Computed values

With DFT-r2SCAN, we obtain for the (10-14) surface of LiMgF3 (R3c) a surface energy of 0.9 J/m².
With DFT-r2SCAN, we obtain for LiNb$_{8}$O$_{14}$ (Pmc2$_{1}$) (remark: with most of the surface rearranged) an elongation of the equilibrium shape of 1.13, a flatness of the equilibrium shape of 1.07, a share of the equilibrium shape on its main form of face of 38 %, a mean surface energy of the equilibrium shape of 1.089 J/m², a formation energy of a 5 nm particle of -2.521 eV per atom and a sphericity of the equilibrium shape of 0.91.